Computed values

MACE-MPA-0 (machine-learned potential) run on SrCaO2 (P-3m1), P-3m1 order with 12% unlike pairs finished: energy relative to the P-3m1 ordering with 25% unlike pairs = -0.497 meV per atom
r²SCAN run on tetragonal W2Ta3Ni (#123) finished: density of states N(E) averaged over approximately EF ± 0.2 eV = 0.882 states/eV per atom
PBEsol run on tetragonal HfCrIr6 (#123) finished: net magnetization = 0.07 μB/atom
r2SCAN+rVV10 run on cubic BaSrScRuO6 (#216) (remark: not the ground state) finished: formation energy per atom = -2.83 eV/atom
r2SCAN+D3(BJ) run on monoclinic Zr3Se4Te2 (#12) (remark: doubtful: the gap is so narrow that the bands may be crossed or inverted) finished: calculated minimum direct energy gap = 0.422 eV
PBEsol run on orthorhombic InGa4P4Sb (#44), +1% (001) biaxial strain (remark: doubtful: the gap is so narrow that the bands may be crossed or inverted) finished: calculated band gap = 0.10 eV
PBEsol run on tetragonal SnSi7 (#121), constrained to the GeSi7 lattice finished: min. optical phonon freq. at Γ (imag. as negative) = 86.45 cm⁻¹
r²SCAN run on 2H-LiTaS2, ε = -1.5% along [1-100], all other strain components zero finished: calculated band gap = 0.89 eV